Q: What does RPBE ΔSCF on r²SCAN+rVV10 geometries give for a surface Cu atom (bonded to H and 9 Cu; level with the adsorbate-free surface's top heavy atom; one of 2 alike) beside the adsorbed product of the step N2H4 → NHNH2* + H* (N2H4 dissociates at a bond to H) on pristine Cu(111) (adsorbate coverage of 1.14 per nm²) (remark: the product may have lower forms)?
A: The E_B(Cu 2p3/2) (E_F = 0, calibrated to one experimental line) is 932.76 eV and the Cu 2p3/2 BE shift from the substrate signal is -0.05 eV.